BaO6PdSc2 in P6_3/mcm, hexagonal by r2SCAN+rVV10 → formation energy -2.74 eV/atom
LiNbO3-type manganese titanate by HSE → calculated least direct gap 3.18 eV
K10LaNO15Si3 in R3, rhombohedral by r²SCAN → volume 16.9 Å³/atom
Be6FeMn2Nb4 in R-3m, rhombohedral by r²SCAN → net magnetic moment 0.00 μB/atom
La5Al12 in Pmmm by r²SCAN → shear modulus 46 GPa, Young's modulus 113 GPa
LiV3O4 in P4122 by r2SCAN+U → density 4.95 g/cm³
F6FeMo(1 1 0) surface in C2/m, monoclinic by r2SCAN+U → surface energy 0.48 J/m2
Mg3MoN4(1 0 -1) surface in P-1, triclinic by r²SCAN → ionization energy 4.70 eV
Zn2MnSnO6 in P-31c by r2SCAN+U+rVV10 → calculated least direct gap 2.85 eV
aluminum fluoride in Cmcm, orthorhombic by r²SCAN → density 2.86 g/cm³, energy above competing phases 8 meV/atom, cohesive energy 5.42 eV/atom; vs experiment: AlF3 (R-3c): density 3.07 g/cm³ (288 to 298 K), cohesive energy 5.35 eV per atom (heats of formation)
Fe3MnMoTa in P6_3mc, hexagonal by r²SCAN → density 10.45 g/cm³, cohesive energy 5.11 eV/atom, states at Fermi level 1.105 per eV per atom
C3CrMo3 in Pmm2, orthorhombic by r²SCAN → net magnetic moment 0.01 μB/atom
O4TiV2 in P-3m1, trigonal by r2SCAN, by a search for non-collinear orders → net moment with spins free to turn 0.00 μB per formula unit
Sr3LaScN4 in Cm by r²SCAN → net magnetic moment 0.00 μB/atom
CoMo(1 0 1) surface in P4/mmm, tetragonal by r²SCAN → work function 4.89 eV
Cs2I4Sn in Cmce, orthorhombic by r²SCAN → electronic permittivity by r2SCAN 5.20